Calculated properties

r²SCAN gives Cu3PdY2 [Fmmm, orthorhombic] an average Bader volume of Y of 15.6 Å³, an average Bader volume of Pd of 24.6 Å³ and an average Bader volume of Cu of 18.8 Å³. HSE06 predicts that LiTaAs2O6 [C2] has a theoretical minimum direct energy gap of 5.16 eV, a theoretical SOC-corrected band gap of 5.06 eV and a theoretical minimum vertical band gap in the presence of SOC of 5.10 eV.